DFT results

Compound & System & Method & Remark & Total electron ionization cross section at 70 eV [Å²] & Total electron ionization cross section at 100 eV [Å²] & Total electron ionization cross section at 200 eV [Å²] & Total electron ionization cross section at 500 eV [Å²] & Total electron ionization cross section at 1000 eV [Å²] \\
\hline
gaseous RhF(CO)3 & name: tricarbonylfluororhodium & binary-encounter-Bethe (BEB) theory on Hartree-Fock orbitals with an ωB97M-V threshold & not checked against measurements; Hartree-Fock's electronic state may differ from DFT's & 12.6 & 13.1 & 11.6 & 7.42 & 4.67 \\
gaseous SnH(NH2)3 & name: triamidohydridotin & binary-encounter-Bethe (BEB) theory on Hartree-Fock orbitals with an ωB97M-V threshold & not checked against measurements & 11.7 & 11.3 & 8.97 & 5.25 & 3.17 \\
gaseous Ir(acac)(CO)2 & name: (acetylacetonato)dicarbonyliridium & binary-encounter-Bethe (BEB) theory on Hartree-Fock orbitals with an ωB97M-V threshold & not checked against measurements; Hartree-Fock's electronic state may differ from DFT's & 23.7 & 23.8 & 19.9 & 12.2 & 7.50 \\
gaseous SiCl2(OH2) & name: aquadichlorosilicon & binary-encounter-Bethe (BEB) theory on Hartree-Fock orbitals with an ωB97M-V threshold & not checked against measurements & 11.6 & 11.2 & 8.65 & 4.99 & 3.00 \\
gaseous AsH2(tBu) & name: (tert-butyl)arsine & binary-encounter-Bethe (BEB) theory on Hartree-Fock orbitals with an ωB97M-V threshold & not checked against measurements & 15.2 & 14.6 & 11.3 & 6.48 & 3.89 \\
gaseous CrOF & name: fluorooxochromium & binary-encounter-Bethe (BEB) theory on Hartree-Fock orbitals with an ωB97M-V threshold & not checked against measurements; its ionization threshold is unsure; Hartree-Fock's electronic state may differ from DFT's & 4.88 & 5.21 & 4.81 & 3.22 & 2.07 \\
gaseous TeBr3 & name: tellurium tribromide & binary-encounter-Bethe (BEB) theory on Hartree-Fock orbitals with an ωB97M-V threshold & not checked against measurements & 16.2 & 15.0 & 11.1 & 6.17 & 3.65 \\
gaseous ZrEtCl3 & name: trichloro(ethyl)zirconium & binary-encounter-Bethe (BEB) theory on Hartree-Fock orbitals with an ωB97M-V threshold & not checked against measurements; Hartree-Fock's electronic state may differ from DFT's & 18.0 & 17.5 & 13.7 & 7.98 & 4.82 \\
gaseous C2HCl3 & name: trichloroethylene & binary-encounter-Bethe (BEB) theory on Hartree-Fock orbitals with an ωB97M-V threshold & not checked against measurements & 12.6 & 12.3 & 9.64 & 5.59 & 3.37 \\
gaseous APTES & name: (3-aminopropyl)triethoxysilane & binary-encounter-Bethe (BEB) theory on Hartree-Fock orbitals with an ωB97M-V threshold & not checked against measurements & 32.1 & 31.9 & 26.0 & 15.5 & 9.46 \\
gaseous ZnEt(nPr) & name: ethyl(propyl)zinc & binary-encounter-Bethe (BEB) theory on Hartree-Fock orbitals with an ωB97M-V threshold & not checked against measurements & 16.7 & 16.4 & 13.2 & 8.04 & 4.99 \\
gaseous Si(CH2SiMe3)(OMe)3 & name: trimethoxy(trimethylsilylmethyl)silane & binary-encounter-Bethe (BEB) theory on Hartree-Fock orbitals with an ωB97M-V threshold & not checked against measurements & 29.0 & 28.6 & 23.1 & 13.7 & 8.32 \\